Calculated properties

compound & space group & case & theory & remark & result \\
\hline
α-quartz silicon(IV) oxide & No. 154 & Sn-O pair ($\mathrm{Sn_{Si}}$–$\mathrm{O_{i}}$), charge 0, atom: O with 1 O at 1.52 Å, 1 Si at 1.66 Å and 1 Sn at 2.39 Å, bonded to the defect's own O & r²SCAN ΔSCF & such values missed their lab check & O 1s binding energy shift with respect to the pristine bulk 1.00 eV; initial-state contribution to the O 1s core-level shift relative to the perfect crystal 1.69 eV; final-state contribution to the O 1s core-level shift relative to the perfect crystal -0.69 eV \\
a-HfO$_2$/a-SiO$_2$ between TiN(001) electrodes with 1.7 extra O atoms per nm² & - & O atom (bonded to 3 Hf at 2.05 to 2.25 Å; 2.9 Å from the defect's centre; 4.3 Å into the amorphous HfO2 from the electrode's outer plane) at interstitial O (2.0 Å into the amorphous HfO2 from the electrode's outer plane) in a stack & PBEsol ΔSCF on r²SCAN geometries & atoms' shifts narrowly missed their lab check; one small model of the interface; includes a wider rearrangement of the stack; atoms move off their sites; the shift's zero is unsure by a few tenths of an eV & O 1s CLS vs. the mean BE 3–5.5 Å from the metal in defect-free a-HfO$_2$ -0.26 eV; O 1s binding energy shift due to initial-state effects, taking as reference the mean line 3 to 5.5 Å from the metal in the defect-free amorphous HfO$_2$ layer -0.29 eV; final-state relaxation contribution to the O 1s BE shift relative to the average for atoms 3 to 5.5 Å from the metal in pristine amorphous HfO$_2$ 0.03 eV \\
bare m-HfO$_2$(001) surface & - & O atom (bonded to Mo, and to Hf of the surface) of intact adsorbed MoO2Cl2, adsorbate coverage of 0.95 per nm² & r²SCAN ΔSCF on r²SCAN+rVV10 geometries & not checked against measurements; the surface is metastable, as it has a lower form; partly dissociated, with a bond stretched by over 18%; at best metastable, as a reacted form is lower; a bond of the surface opens & O 1s XPS chemical shift referenced to the O atom bonded to Mo in the free MoO$_2$Cl$_2$ molecule -2.01 eV; initial-state contribution to the O 1s core-level shift relative to O bonded to Mo in gas-phase MoO$_2$Cl$_2$ -0.64 eV; final-state relaxation contribution to the O 1s chemical shift from oxygen bonded to molybdenum in the free MoO$_2$Cl$_2$ molecule -1.37 eV \\
amorphous InGaZnO$_4$ surface at a coverage of 6.9 OH per nm² & - & O atom (bonded to C, and to Ga of the surface) of intact adsorbed HCOOH, adsorbate coverage of 0.86 per nm² & HSE06 ΔSCF on r²SCAN+rVV10 geometries & not checked against measurements; one small patch, and a learned potential made the glass; the surface is metastable, as it has a lower form & O 1s XPS chemical shift referenced to the O atom bonded to C in the free HCOOH molecule -1.49 eV \\
am-In$_2$O$_3$ & - & O atom (neighbours In at 2.11 Å (which has 5 O), In at 2.22 Å (6 O), In at 2.23 Å (6 O), In at 2.26 Å (6 O)), quenched, defect-free, sample ID 1 & LAK ΔSCF on r²SCAN geometries & not checked against measurements; a learned potential made the glass & O 1s binding energy relative to the average for oxygen in the defect-free film -0.07 eV \\
amorphous oxide with a metal composition of In:Ga:Zn = 3:2:1 & - & O atom (neighbours Ga at 1.81 Å (which has 4 O), In at 2.14 Å (6 O), In at 2.16 Å (4 O); 2.74 Å from the defect) at an O vacancy holding two H (charge 0; as two H on metals; the missing O was bonded to 2 In, 1 Ga and 1 Zn; nearest metals Zn at 1.9 Å, Ga at 2.1 Å, In at 2.5 Å, In at 3.1 Å and In at 3.6 Å) & LAK ΔSCF on r²SCAN geometries & not checked against measurements; a learned potential made the glass & O 1s binding energy relative to the average for oxygen in the defect-free film -0.49 eV \\
SiO2 on Si3N4 & - & O atom (bonded to 2 Si at 1.65 to 1.67 Å with an angle of 140°; 2.4 Å from the defect's centre; 2.7 Å into the amorphous SiO2 from the interface) at an O vacancy (charge 0; 4.0 Å into the amorphous SiO2 from the interface) in a stack & r²SCAN ΔSCF on HSE06 geometries & atoms' shifts narrowly missed their lab check; one small model of the interface & O 1s binding energy shift relative to the average inside the defect-free amorphous SiO$_2$ -0.23 eV \\
amorphous oxide with a metal composition of In:Ga:Zn = 1:2:1 & - & O atom (neighbours In at 2.05 Å (which has 5 O), In at 2.11 Å (5 O), In at 2.14 Å (4 O); 3.02 Å from the defect) at an O vacancy (charge 0; the missing O was bonded to 1 In and 2 Ga; nearest metals In at 1.6 Å, Ga at 1.7 Å, Ga at 2.9 Å, In at 3.1 Å and Zn at 3.4 Å) & LAK ΔSCF on r²SCAN geometries & not checked against measurements; a learned potential made the glass; includes a lasting rearrangement of the glass & O 1s binding energy relative to the average for oxygen in the defect-free film -1.15 eV \\
amorphous oxide with a metal composition of In:Ga:Zn = 3:1:2 & - & O atom (neighbours Zn at 2.07 Å (which has 4 O), In at 2.15 Å (5 O), In at 2.20 Å (5 O), In at 2.25 Å (5 O); 3.34 Å from the defect) at an O vacancy (charge +2; the missing O was bonded to 3 In and 1 Zn; nearest metals Zn at 1.9 Å, In at 1.9 Å, In at 2.6 Å, In at 2.9 Å and In at 3.0 Å) & LAK ΔSCF on r²SCAN geometries & not checked against measurements; a learned potential made the glass; without the cell's charged background, about 0.2 eV higher per unit of positive charge & O 1s binding energy relative to the average for oxygen in the defect-free film 0.57 eV \\
amorphous Al2O3 on amorphous InGaZnO4 & - & O atom (bonded to 1 Ga at 1.92 Å, 2 Zn at 1.99 to 2.17 Å and 1 In at 2.29 Å; 2.4 Å from the defect's centre; 5.0 Å into the amorphous InGaZnO4 from the interface) at an O vacancy (charge +2; 6.4 Å into the amorphous InGaZnO4 from the interface) in a stack & PBEsol ΔSCF on HSE06 geometries & atoms' shifts narrowly missed their lab check; one small model of the interface; includes a wider rearrangement of the stack; atoms move off their sites; the defect has rebonded away from its first site & O 1s chemical shift relative to the same atom in the absence of the defect 1.06 eV; initial-state contribution to the O 1s core-level shift relative to the same atom without the defect 1.24 eV; final-state component of the O 1s CLS vs. the same atom in the defect-free cell -0.18 eV \\
amorphous oxide with a metal composition of In:Ga:Zn = 2:1:1 & - & O atom (neighbours Ga at 1.83 Å (which has 4 O), Zn at 2.01 Å (4 O), In at 2.16 Å (6 O), In at 2.51 Å (6 O); 3.5 Å from the defect) at an O vacancy holding one H (charge -1; as H on metal; the missing O was bonded to 3 In and 1 Zn; nearest metals In at 2.0 Å, In at 2.1 Å, Zn at 2.3 Å, In at 2.5 Å and Zn at 3.3 Å) & HSE06 ΔSCF on r²SCAN geometries & not checked against measurements; a learned potential made the glass; it may ionize in a larger cell; metals trap two of the electrons, and in HSE06 such forms are almost never as stable as charge +1; includes a lasting rearrangement of the glass; without the cell's charged background, about 0.2 eV higher per unit of positive charge & O 1s binding energy relative to the average for oxygen in the defect-free film 0.35 eV \\
HfO2 on Ge(001) & - & O atom (bonded to 2 Ge at 1.83 to 1.84 Å and 1 Hf at 2.17 Å; 0.4 Å into the Ge from the interface) in a stack & HSE06 ΔSCF & atoms' shifts narrowly missed their lab check; one small model of the interface; includes this model's interface dipole & O 1s BE shift (reference: mean peak position inside the amorphous HfO$_2$ film) 1.16 eV \\
diamond cubic elemental silicon & No. 227 & N-O pair ($\mathrm{N_{i}}$–$\mathrm{O_{i}}$), charge -1, atom: O with 2 Si at 1.64 to 1.65 Å, part of the defect & HSE06 ΔSCF on r²SCAN geometries & such values missed their lab check; one k-point can split like atoms by about 0.3 eV & ΔE$_B$(O 1s) relative to O_i (q = 0) 0.07 eV \\
rutile SnO2 & P42/mnm & Ga on Sn's site next to interstitial H, charge 0, atom: O with 1 Ga at 2.02 Å and 2 Sn at 2.05 to 2.06 Å, 2.0 Å from the defect & PBEsol ΔSCF on r²SCAN geometries & such values missed their lab check & O 1s binding energy shift with respect to the pristine bulk -0.34 eV \\
bare, unpassivated (100) MgO & - & O atom (in CHO2; bonded to C, and to Mg of the surface; accepting an H bond from O; one of 2 alike) of reacted HCOOH (split into CHO2 (on Mg) and H (on O)), adsorbate coverage of 0.71 per nm² & r²SCAN ΔSCF on r²SCAN+rVV10 geometries & not checked against measurements; other products may be lower & O 1s XPS chemical shift referenced to the O atom bonded to C in the free HCOOH molecule -2.54 eV; initial-state contribution to the O 1s core-level shift relative to O bonded to C in gas-phase HCOOH -1.07 eV; final-state relaxation contribution to the O 1s chemical shift from oxygen bonded to carbon in the free HCOOH molecule -1.47 eV \\
amorphous oxide with a metal composition of In:Ga:Zn = 2:1:2 & - & O atom (neighbours Ga at 1.94 Å (which has 3 O), In at 2.21 Å (6 O), In at 2.29 Å (6 O), In at 2.30 Å (6 O); 2.97 Å from the defect) at an O vacancy holding one H (charge +1; as H on metal; the missing O was bonded to 1 In and 2 Ga; nearest metals Ga at 2.1 Å, Ga at 2.4 Å, In at 2.7 Å, Zn at 3.2 Å and Zn at 3.2 Å) & LAK ΔSCF on r²SCAN geometries & not checked against measurements; a learned potential made the glass; without the cell's charged background, about 0.2 eV higher per unit of positive charge & O 1s binding energy relative to the average for oxygen in the defect-free film 0.34 eV \\